Computed values

Compound; Symmetry; Functional; Result
NaH2BCO5; No. 4; G₀W₀@r²SCAN; calculated direct–fundamental quasiparticle gap difference (G₀W₀, electron–hole interaction neglected) 0.23 eV
Li3MoBr6; No. 189; r²SCAN+D4; atomic volume 23.8 Å3/atom